Computed values

LaIrAs2(11-20) (R-3m, rhombohedral), 6.1 Å slab by GAM → electronic density of states near the Fermi level (within about 0.2 eV) 0.822 states/eV per atom
Mg4Rh2SnGe (P-6m2), (11-20) surface, 11.0 Å film by AM05 → E_vac − EF 3.84 eV